With B3LYP-D4/C-PCM, we obtain for the intermediate minimum along the reaction coordinate for Ga–N scission by HF in the water-solvated GaN model cluster Ga(NH2)2(NH3)-NHGa(NH2)2(NH3) (3 further explicit waters, etchant at 1 mol/L, a path on which the metal first binds the new group; at this point: with the bond whole and a new group other than water on the metal) a d(Ga–N) for the bond to the leaving group of 2.065 Å.
With B3LYP-D4/C-PCM, we obtain for the second intermediate (Int2) for HF2⁻ attack on GaCl2(H2O)-NHGa(OH)2(H2O) (a cluster representing GaN) leading to Ga–N bond rupture in water (3 further explicit waters, etchant at 1 mol/L, a path on which the metal first binds the new group; at this point: with the bond whole and a new group other than water on the metal) a d(Ga–N) for the bond to the leaving group of 2.007 Å.